Simulation summary

Ti6Ru7Al16 (Fm-3m, no. 225), neutral Ti vacancy (V_Ti), supercell size: 29 atoms / r2SCAN / average DOS within approximately ±0.4 eV of the Fermi level 0.546 states/eV per atom
Ba2HfS2Se2(100) surface (I4/mmm, no. 139), 12.3 Å thin film / PBEsol / E_vac − E_CBM 3.75 eV
SrIn2SnO6 (R3, no. 146), Rb atom occupying a Sr lattice site (Rb_Sr), 1/4 substitution / mBEEF (remark: doubtful: it includes the strain energy of another functional's geometry) / energy of substitution 5.59 eV
NbRu3Ni2Al4 (Amm2, no. 38) / SevenNet-0 (machine-learned potential) (remark: without LO-TO splitting) / top zone-centre optical mode 322 cm^-1
MgLaAu2Zn2 (P-3m1, no. 164) / MACE-MPA-0 (machine-learned potential) / arithmetic mean of the Voigt and Reuss shear moduli 25.59 GPa / aggregate Young's modulus Y (VRH) 68.26 GPa / elastic stiffness coefficient c11 122.1 GPa / elastic stiffness coefficient c12 67.18 GPa / elastic stiffness coefficient c13 41.57 GPa / elastic stiffness coefficient c33 88.26 GPa
Sc3GeS2(001) surface (Immm, no. 71), 11.2 Å thin film / HSE06 / theoretical band gap Eg 0.00 eV
Ti2In2N(10-11) surface (R-3m, no. 166), 8.1 Å thin film / PBEsol / E_vac − EF 3.56 eV
Pb6S5Te (C2/m, no. 12) / HSE06 / atomic volume 27.9 Å^3/atom